First-principles data

When SnGeSeTe in No. 31 is calculated with GLLB-SC, the computed smallest direct gap is 0.904 eV.
We ran HSE06@PBE on NaSi2N3 in Cmc21 (+1.12% shear strain between [100] and [001]) and found that its computed smallest direct gap is 5.803 eV.